Formula & Symmetry & System & Theory & Result \\
\hline
CaPtP & P213 & neutral N interstitial, 24-atom cell & mBEEF & DOS within ~0.4 eV of EF 0.346 states/eV per atom \\
monoclinic TaWMo3S10 & Cm, No. 8 & 2D sheet, 2L & HSE06+D3(BJ) & E_vac − EF 6.1 eV \\
rhombohedral ZrTa2Ir2Ga2 & R-3m, No. 166 & - & PET-OMat-S (machine-learned potential) & Hill shear modulus 62.76 GPa; modulus of elasticity (Hill average) 163.9 GPa; c11 258.0 GPa; c12 121.3 GPa; c13 96.47 GPa; c33 163.0 GPa \\
monoclinic Na2AlScSe4 & P2/m, No. 10 & - & B3PW91 & calculated VBM–CBM gap 2.2 eV \\